Task: estimate the rVV10 result for Ga3BP4 (R3m) (+1% uniaxial strain along [0001]).
Answer: energy relative to the unstrained structure 1.058 meV atom⁻¹ and σ_uniaxial (tensile > 0) 1.851 GPa

Task: estimate the DFT (PBEsol) result for AuNO3 (R-3c).
Answer: electron effective mass m* 0.75 m₀

Task: estimate the TASK result for PbSnSSe (C2/m).
Answer: calculated band-gap energy 0.67 eV

Q: What does SOGGA give for CuLa2N2 (I4/mmm)?
A: The average DOS within approximately ±0.2 eV of the Fermi level is 0.318 states/eV per atom.

Task: estimate the hybrid DFT (HSE06) result for Ba2LaAu (P4/mmm).
Answer: atomic volume 41.5 Å^3/atom

Q: What does MS1 give for Ca3PbS4 (P4/mmm) (at 2 GPa)?
A: The atomic volume is 23.8 Å^3/atom.

Task: estimate the DFT (PBEsol) result for PtCuSb2 (P-3m1) (on the lattice of NiCuSb2) (remark: doubtful).
Answer: mean magnitude of the group velocity on the Fermi surface 8.146 10⁵ m/s

Q: What does DFT (r2SCAN) give for NbV2C2 (R-3m)?
A: The average DOS within approximately ±0.2 eV of the Fermi level is 0.497 states/eV per atom.